{"compound": "Si2Cl6 decomposition (Si2Cl6* → 2 SiCl3*) on Si-terminated CoSi2(111) predosed with 1.8 PF3 per nm²", "system": "1.12 nm² surface supercell", "method": "optB88-vdW//rev-vdW-DF2", "remark": "the same calculation in rev-vdW-DF2 missed its lab check on clean surfaces' barriers; a lower path, on which other bonds change too, may exist; only an estimate, as no saddle converged; the clean surface's value is doubtful", "energy of the transition state less that on the clean surface, both relative to the gas [eV]": 0.29}
{"compound": "reaction Ni(CH2CHCH2)(Cp)* → Ni(Cp)* + CH2CHCH2* on Ni/Si-terminated NiSi(111) precovered with 1.7 CH2CHCH2 per nm²", "system": "1.16 nm² surface supercell", "method": "RPBE//rev-vdW-DF2", "remark": "only an estimate, as no saddle converged; it binds differently on the clean surface", "energy of the transition state less that on the clean surface, both relative to the gas [eV]": 0.25}
{"compound": "reaction Ir(C2H4)2(Cp)* → Ir(C2H4)2* + (Cp)* on Ir(211) precovered with 7.7 CO per nm²", "system": "1.82 nm² surface supercell", "method": "r²SCAN+rVV10//rev-vdW-DF2", "remark": "the same calculation in rev-vdW-DF2 missed its lab check on clean surfaces' barriers; the barrier may be too high, as the path starts above the reactants' lowest state; the clean surface was searched harder than the layer; DFT didn't follow the whole path; it binds differently on the clean surface", "energy of the transition state less that on the clean surface, both relative to the gas [eV]": 5.56}
{"compound": "surface reaction (CH3)3CNH2_ads → CH3C(CH2)(CH3)NH2_ads + H_ads on Rh(111) with 3.0 × 10¹⁴ cm⁻² of preadsorbed CH2CHCH2", "system": "1.01 nm² surface supercell", "method": "RPBE//rev-vdW-DF2", "energy of the transition state less that on the clean surface, both relative to the gas [eV]": 1.80}
{"compound": "H abstraction step Mo((CH3)3CN)2Cl2* → Mo(CH3C(CH2)(CH3)N)((CH3)3CN)Cl2* + H* on molybdenum(110) at an Si precoverage of 11.4 nm⁻²", "system": "1.75 nm² surface supercell", "method": "rev-vdW-DF2", "remark": "this method missed its lab check on clean surfaces' barriers; the surface itself rearranges; the clean surface was searched harder than the layer", "energy of the transition state less that on the clean surface, both relative to the gas [eV]": 4.07}
{"compound": "reaction RuCp2* → Ru(cyclo[CCHCHCHCH])(Cp)* + H* on Ru(10-15) precovered with 1.8 (Cp) per nm²", "system": "1.69 nm² surface supercell", "method": "RPBE//rev-vdW-DF2", "remark": "it binds differently on the clean surface", "energy of the transition state less that on the clean surface, both relative to the gas [eV]": 1.77}
{"compound": "the reaction SiH3CH3* → CH3* + SiH3* on Si-terminated tetragonal MoSi2(112) precovered with 4.0 PF3 per nm²", "system": "1.24 nm² cell", "method": "optB88-vdW//rev-vdW-DF2", "remark": "the same calculation in rev-vdW-DF2 missed its lab check on clean surfaces' barriers; the layer has a lower arrangement that the search missed; counts from the reactant's rearranged layer; the top may be too high, as its layer is in a higher form than the reactant's; the search may have missed a lower arrangement of the layer; the clean surface was searched harder than the layer; only an estimate, as no saddle converged; it binds differently on the clean surface", "energy of the transition state less that on the clean surface, both relative to the gas [eV]": 0.60}
{"compound": "elementary step SiHCl3* → SiHCl2* + Cl* on the Si termination of TaSi2(10-12) at 15.7 nm⁻² F precoverage", "system": "1.53 nm² surface supercell", "method": "RPBE//rev-vdW-DF2", "remark": "the layer has a lower arrangement that the search missed; the surface itself rearranges; counts from the reactant's rearranged layer; the top may be too high, as its layer is in a higher form than the reactant's; the search may have missed a lower arrangement of the layer; may include a further rebuilding of the surface; further bonds break past the saddle; it binds differently on the clean surface", "energy of the transition state less that on the clean surface, both relative to the gas [eV]": 2.83}
{"compound": "elementary step SiHCl3* → SiCl3* + H* on the Si termination of Mo3Si(110) at 7.4 nm⁻² Br precoverage", "system": "1.35 nm² surface supercell", "method": "r²SCAN+rVV10//rev-vdW-DF2", "remark": "the same calculation in rev-vdW-DF2 missed its lab check on clean surfaces' barriers; the layer rearranges into a higher form than its reference, and a lower one may exist; DFT didn't follow the whole path; it binds differently on the clean surface; the clean surface's value is doubtful", "energy of the transition state less that on the clean surface, both relative to the gas [eV]": 1.53}
{"compound": "reaction Ni(CH2CHCH2)(Cp)* → Ni(cyclo[CCHCHCHCH])(CH2CHCH2)* + H* on Ni-terminated δ-Ni2Si(100) (axes b < a < c) precovered with 3.8 Cl per nm²", "system": "1.05 nm² surface supercell", "method": "r²SCAN+rVV10//rev-vdW-DF2", "remark": "the same calculation in rev-vdW-DF2 missed its lab check on clean surfaces' barriers; the layer rearranges into a higher form than its reference, and a lower one may exist; it binds differently on the clean surface", "energy of the transition state less that on the clean surface, both relative to the gas [eV]": 0.73}
{"compound": "H elimination from adsorbed SiH3CH3 to adsorbed SiH2CH3 on Si-terminated IrSi(011) (lattice axes b < a < c) carrying 7.6 preadsorbed Si/nm²", "system": "1.57 nm² surface supercell", "method": "rev-vdW-DF2", "remark": "this method missed its lab check on clean surfaces' barriers; the clean surface's value is doubtful", "energy of the transition state less that on the clean surface, both relative to the gas [eV]": 0.18}
{"compound": "decomposition of Ti(CH3)Cl3* to TiCl3* + CH3* on C54-structured TiSi2(111) with Si termination and a precoverage of 5.9 I/nm²", "system": "1.36 nm² surface supercell", "method": "RPBE//rev-vdW-DF2", "remark": "the layer has a lower arrangement that the search missed; only an estimate, as no saddle converged; it binds differently on the clean surface", "energy of the transition state less that on the clean surface, both relative to the gas [eV]": 0.74}
{"compound": "the reaction RhF6* → RhF5* + F* on Si-terminated MnP-type RhSi(011) (axes b < a < c) precovered with 10.1 F per nm²", "system": "1.58 nm² cell", "method": "rev-vdW-DF2", "remark": "this method missed its lab check on clean surfaces' barriers; the layer has a lower arrangement that the search missed; the saddle has no imaginary mode on a rigid slab; a structure isn't fully relaxed; the surface itself rearranges; the layer rearranges into a higher form than its reference, and a lower one may exist; may include a further rebuilding of the surface", "energy of the transition state less that on the clean surface, both relative to the gas [eV]": 0.98}
{"compound": "reaction Cu(hfac)(cod)* → Cu(cyclo[CH2CH2CHCHCH2CHCHCH])(hfac)* + H* on Al-terminated θ-CuAl2(001) precovered with 1.6 hfac per nm²", "system": "1.83 nm² cell, cod: 1,5-cyclooctadiene, hfac: hexafluoroacetylacetonate", "method": "r²SCAN+rVV10//rev-vdW-DF2", "remark": "the same calculation in rev-vdW-DF2 missed its lab check on clean surfaces' barriers; the barrier may be far too high, as the path may not begin at the reactant's lowest pose; the surface itself rearranges; the layer rearranges into a higher form than its reference, and a lower one may exist; the barrier may be too low, as DFT didn't follow the whole path; it binds differently on the clean surface", "energy of the transition state less that on the clean surface, both relative to the gas [eV]": 0.97}
{"compound": "reaction ScCp2Cl* → Sc(cyclo[CCHCHCHCH])CpCl* + H* on Al/Sc-terminated Al3Sc(111) precovered with 5.4 C2H5 per nm²", "system": "2.03 nm² surface supercell", "method": "rev-vdW-DF2", "remark": "this method missed its lab check on clean surfaces' barriers; the barrier may be too high, as the path starts above the reactants' lowest state; it binds differently on the clean surface", "energy of the transition state less that on the clean surface, both relative to the gas [eV]": 2.19}
{"compound": "Si2Cl6 decomposition (Si2Cl6* → 2 SiCl3*) on Si-terminated NbSi2(10-12) predosed with 3.3 N(CH3)2 per nm²", "system": "1.53 nm² surface supercell", "method": "optB88-vdW//rev-vdW-DF2", "remark": "the same calculation in rev-vdW-DF2 missed its lab check on clean surfaces' barriers; the surface itself rearranges; the layer rearranges into a higher form than its reference, and a lower one may exist; the search may have missed a lower arrangement of the layer; a lower path, on which other bonds change too, may exist; the clean surface's value is doubtful; only an estimate, as no saddle converged; it binds differently on the clean surface", "energy of the transition state less that on the clean surface, both relative to the gas [eV]": 1.46}
{"compound": "surface step Ni(CO)4(ads) → Ni(CO)3(ads) + CO(ads) on Al/Ni-terminated NiAl(110) with a preadsorbed CH3 coverage of 5.3 nm⁻²", "system": "0.94 nm² surface supercell", "method": "r²SCAN+rVV10//rev-vdW-DF2", "remark": "the same calculation in rev-vdW-DF2 missed its lab check on clean surfaces' barriers; the clean surface was searched harder than the layer; the clean surface's value is doubtful", "energy of the transition state less that on the clean surface, both relative to the gas [eV]": 0.29}
{"compound": "AlI dissociation (AlI* → Al* + I*) on CoAl(110), Al/Co terminated, at an O precoverage of 6.6 per nm²", "system": "0.91 nm² surface supercell", "method": "RPBE//rev-vdW-DF2", "remark": "the clean surface's value is doubtful", "energy of the transition state less that on the clean surface, both relative to the gas [eV]": -0.36}
{"compound": "splitting of surface-bound WOCl4 into adsorbed WCl4 and one oxygen adatom on the silicon-terminated (112) face of tetragonal WSi2 precovered with 5.6 iodine atoms per square nanometer", "system": "1.24 nm² surface supercell", "method": "RPBE//rev-vdW-DF2", "remark": "the layer has a lower arrangement that the search missed; the barrier may be too high, as the path starts above the reactants' lowest state; the surface itself rearranges; the layer rearranges into a higher form than its reference, and a lower one may exist; may include a further rebuilding of the surface; the clean surface was searched harder than the layer; it binds differently on the clean surface", "energy of the transition state less that on the clean surface, both relative to the gas [eV]": 1.80}
{"compound": "reaction AlH3(N(CH3)3)* → AlH2(N(CH3)3)* + H* on Al-terminated Al3Ta(110) precovered with 3.6 N(CH3)2 per nm²", "system": "1.4 nm² surface supercell", "method": "rev-vdW-DF2", "remark": "this method missed its lab check on clean surfaces' barriers; the layer rearranges into a higher form than its reference, and a lower one may exist; only an estimate, as no saddle converged; it binds differently on the clean surface; the clean surface's value is doubtful; the top lies below the separated reactants or products", "energy of the transition state less that on the clean surface, both relative to the gas [eV]": 0.88}
{"compound": "reaction Co(acac)3* → Co(CH3C(O)CHC(CH2)O)(acac)2* + H* on Co/Si-terminated CoSi(100) precovered with 1.3 acac per nm²", "system": "1.56 nm² cell, acac: acetylacetonate", "method": "rev-vdW-DF2", "remark": "this method missed its lab check on clean surfaces' barriers; it binds differently on the clean surface", "energy of the transition state less that on the clean surface, both relative to the gas [eV]": 1.33}